Computed values

harmonic transition-state theory on RPBE//rev-vdW-DF2 gives Pt(CH3)2(CO)2* ⟶ Pt(CH2)(CH3)(CO)2* + H* at the Si-terminated (011) facet of PtSi (lattice constants b < a < c) (remark: the barrier may be too low, as DFT didn't follow the whole path; it probably has a faster way to split) a log10 of the forward rate constant in s⁻¹ (200 °C) of 4.2, a log10 of the forward rate constant in s⁻¹ (300 °C) of 5.6, a log10 of the forward rate constant in s⁻¹ (400 °C) of 6.6, a log10 of the backward rate constant in s⁻¹ (300 °C, per site at unit coverages) of -1.5 and a log10 of the reaction probability per collision from the gas (300 °C) of -10.9.
harmonic transition-state theory on RPBE//rev-vdW-DF2 gives HN(CH3)2 formation on Al/Co-terminated CoAl(110) via Al(N(CH3)2) + H → Al + HN(CH3)2 (all species adsorbed) (remark: the saddle is only one stage's, and another may be higher; DFT didn't follow the whole path) a log10 of the forward rate constant in s⁻¹ (200 °C, per site at unit coverages) of -7.6, a log10 of the forward rate constant in s⁻¹ (300 °C, per site at unit coverages) of -4.1, a log10 of the forward rate constant in s⁻¹ (400 °C, per site at unit coverages) of -1.6 and a log10 of the backward rate constant in s⁻¹ (300 °C, per site at unit coverages) of 10.8.
harmonic transition-state theory on RPBE//rev-vdW-DF2 gives SiClI2* → SiI2* + Cl* on the Si-terminated tetragonal WSi2(112) surface (remark: no saddle was found on the path) a log10 of the forward rate constant in s⁻¹ (200 °C) of 7.9, a log10 of the forward rate constant in s⁻¹ (300 °C) of 8.9 and a log10 of the forward rate constant in s⁻¹ (400 °C) of 9.6.
harmonic transition-state theory on r²SCAN+rVV10//rev-vdW-DF2 gives the dissociation of adsorbed BH2Cl into adsorbed BHCl and H on Ir(111) (remark: the same calculation in rev-vdW-DF2 missed its lab check on barriers; only an estimate, as no saddle converged) a log10 of the forward rate constant in s⁻¹ (200 °C) of 10.0, a log10 of the forward rate constant in s⁻¹ (300 °C) of 10.5, a log10 of the forward rate constant in s⁻¹ (400 °C) of 10.9, a log10 of the backward rate constant in s⁻¹ (300 °C, per site at unit coverages) of 10.0 and a log10 of the reaction probability per collision from the gas (300 °C) of 0.0.
harmonic transition-state theory on RPBE//rev-vdW-DF2 predicts that the decomposition of surface-bound RhCl2 to surface-bound RhCl and Cl on Rh(111) with 9.9 coadsorbed O atoms per nm² (1.01 nm² cell) (remark: the layer rearranges into a higher form than its reference, and a lower one may exist; the barrier may be too high, as the path starts above the reactants' lowest state; the search may have missed a lower arrangement of the layer; no saddle, and the path may rise further) has a log10 of the forward rate constant in s⁻¹ (200 °C) of 9.4, a log10 of the forward rate constant in s⁻¹ (300 °C) of 10.2, a log10 of the forward rate constant in s⁻¹ (400 °C) of 10.7 and a log10 of the backward rate constant in s⁻¹ (300 °C, per site at unit coverages) of 13.1.
harmonic transition-state theory on rev-vdW-DF2 predicts that *MoCl4 + *SiH3 → *MoCl3 + *SiH3Cl on Si-terminated Mo3Si(110) (remark: this method missed its lab check on barriers) has a log10 of the forward rate constant in s⁻¹ (200 °C, per site at unit coverages) of 4.7, a log10 of the forward rate constant in s⁻¹ (300 °C, per site at unit coverages) of 6.1, a log10 of the forward rate constant in s⁻¹ (400 °C, per site at unit coverages) of 7.1 and a log10 of the backward rate constant in s⁻¹ (300 °C, per site at unit coverages) of 1.2.
harmonic transition-state theory on RPBE//rev-vdW-DF2 gives the reaction dmap* → CH3CHCH2N(CH3)CH3* + O* on Al-terminated θ-CuAl2(001) (dmap: 1-dimethylamino-2-propoxide) (remark: a structure isn't fully relaxed) a log10 of the forward rate constant in s⁻¹ (200 °C) of 3.8, a log10 of the forward rate constant in s⁻¹ (300 °C) of 5.5, a log10 of the forward rate constant in s⁻¹ (400 °C) of 6.8 and a log10 of the backward rate constant in s⁻¹ (300 °C, per site at unit coverages) of -7.1.
harmonic transition-state theory on rev-vdW-DF2 predicts that the reaction C2H5* → CH3CH* + H* on Sc/Si-terminated ScSi(010) (axes c < a < b) (remark: this method missed its lab check on barriers) has a log10 of the forward rate constant in s⁻¹ (200 °C) of -2.3, a log10 of the forward rate constant in s⁻¹ (300 °C) of 0.4, a log10 of the forward rate constant in s⁻¹ (400 °C) of 2.4 and a log10 of the backward rate constant in s⁻¹ (300 °C, per site at unit coverages) of 6.2.
harmonic transition-state theory on rev-vdW-DF2 predicts that the step in which adsorbed CHCHCO and adsorbed O react to give adsorbed CCHCO and adsorbed OH on Ni(111) (remark: this method missed its lab check on barriers) has a log10 of the forward rate constant in s⁻¹ (200 °C, per site at unit coverages) of 0.1, a log10 of the forward rate constant in s⁻¹ (300 °C, per site at unit coverages) of 2.4, a log10 of the forward rate constant in s⁻¹ (400 °C, per site at unit coverages) of 4.0 and a log10 of the backward rate constant in s⁻¹ (300 °C, per site at unit coverages) of 4.8.
harmonic transition-state theory on r²SCAN+rVV10//rev-vdW-DF2 gives scission of chemisorbed SiH3 into adsorbed SiH2 and adsorbed H on CsCl-type RuSi(110) with Ru/Si termination (remark: the same calculation in rev-vdW-DF2 missed its lab check on barriers) a log10 of the forward rate constant in s⁻¹ (200 °C) of 6.7, a log10 of the forward rate constant in s⁻¹ (300 °C) of 7.9, a log10 of the forward rate constant in s⁻¹ (400 °C) of 8.8 and a log10 of the backward rate constant in s⁻¹ (300 °C, per site at unit coverages) of 10.3.
harmonic transition-state theory on RPBE//rev-vdW-DF2 predicts that dissociation of adsorbed Al(N(CH3)3) into adsorbed Al and adsorbed N(CH3)3 on Al/Sc-terminated Al3Sc(111) has a log10 of the forward rate constant in s⁻¹ (200 °C) of 8.5, a log10 of the forward rate constant in s⁻¹ (300 °C) of 9.4, a log10 of the forward rate constant in s⁻¹ (400 °C) of 10.0 and a log10 of the backward rate constant in s⁻¹ (300 °C, per site at unit coverages) of 11.0.
harmonic transition-state theory on RPBE//rev-vdW-DF2 predicts that the reaction MoHCp(CO)3* + O* → MoH(CO)3* + cyclo[CH(O)CHCHCHCH]* on Mo(110) (remark: only an estimate, as no saddle converged) has a log10 of the forward rate constant in s⁻¹ (200 °C, per site at unit coverages) of -24.5, a log10 of the forward rate constant in s⁻¹ (300 °C, per site at unit coverages) of -17.9, a log10 of the forward rate constant in s⁻¹ (400 °C, per site at unit coverages) of -13.3 and a log10 of the backward rate constant in s⁻¹ (300 °C, per site at unit coverages) of -3.5.
harmonic transition-state theory on optB88-vdW//rev-vdW-DF2 predicts that SiH3Cl* dissociation into SiH3* and Cl* on the Si-terminated C49-TiSi2(021) surface (a < c < b) (remark: the same calculation in rev-vdW-DF2 missed its lab check on barriers; further bonds break past the saddle) has a log10 of the forward rate constant in s⁻¹ (200 °C) of 11.1, a log10 of the forward rate constant in s⁻¹ (300 °C) of 11.2, a log10 of the forward rate constant in s⁻¹ (400 °C) of 11.4, a log10 of the backward rate constant in s⁻¹ (300 °C, per site at unit coverages) of 1.1 and a log10 of the reaction probability per collision from the gas (300 °C) of -1.6.
harmonic transition-state theory on r²SCAN+rVV10//rev-vdW-DF2 predicts that the surface reaction SiI2N(C(CH3)(NCH(CH3)2))(CH(CH3)2)(ads) → iPr-amd(ads) + SiI2(ads) on the Ni/Si termination of NiSi(111) (iPr-amd: N,N'-diisopropylacetamidinate) (remark: the same calculation in rev-vdW-DF2 missed its lab check on barriers; close to its periodic image, so may depend on the cell's size; further bonds break past the saddle) has a log10 of the forward rate constant in s⁻¹ (200 °C) of 2.9, a log10 of the forward rate constant in s⁻¹ (300 °C) of 4.8 and a log10 of the forward rate constant in s⁻¹ (400 °C) of 6.0.
harmonic transition-state theory on RPBE//rev-vdW-DF2 predicts that the surface reaction MoO(NH)Cl2(ads) → MoO(HCl)NCl(ads) on Mo/N-terminated β-Mo2N(001) has a log10 of the forward rate constant in s⁻¹ (200 °C) of -7.3, a log10 of the forward rate constant in s⁻¹ (300 °C) of -3.5 and a log10 of the forward rate constant in s⁻¹ (400 °C) of -0.9.
harmonic transition-state theory on optB88-vdW//rev-vdW-DF2 predicts that the step in which adsorbed RuCl2(CO)3 and adsorbed H react to give adsorbed RuCl(CO)3 and adsorbed HCl on Ru(0001) (remark: the same calculation in rev-vdW-DF2 missed its lab check on barriers; only an estimate, as no saddle converged) has a log10 of the forward rate constant in s⁻¹ (200 °C, per site at unit coverages) of -5.0, a log10 of the forward rate constant in s⁻¹ (300 °C, per site at unit coverages) of -1.8, a log10 of the forward rate constant in s⁻¹ (400 °C, per site at unit coverages) of 0.4 and a log10 of the backward rate constant in s⁻¹ (300 °C, per site at unit coverages) of 8.0.